yttrium ruthenium silicide (YRu2Si2) (I4/mmm, tetragonal) | DFT (r2SCAN) | dω_max/dP 2.9 cm-1/GPa | γi of the highest-frequency mode 1.14 | minimum phonon Gruneisen parameter with a low-frequency cutoff of 50 cm-1 0.75 | B0 158 GPa
lanthanum iridium boride (LaIr2B2) (Fddd, orthorhombic) | DFT (r2SCAN) | dω_max/dP 6.8 cm-1/GPa | γi of the highest-frequency mode 1.69 | minimum phonon Gruneisen parameter with a low-frequency cutoff of 50 cm-1 0.66 | B0 196 GPa
iridium germanide (Ir3Ge7) (Im-3m, cubic) | DFT (r2SCAN) | dω_max/dP 3.2 cm-1/GPa | γi of the highest-frequency mode 1.86 | minimum phonon Gruneisen parameter with a low-frequency cutoff of 50 cm-1 0.8 | B0 163 GPa
Y2Ge2O7 (P43212) | DFT (r2SCAN) | dω_max/dP 4.2 cm-1/GPa | γi of the highest-frequency mode 0.70 | minimum phonon Gruneisen parameter with a low-frequency cutoff of 50 cm-1 -2.2 | B0 147 GPa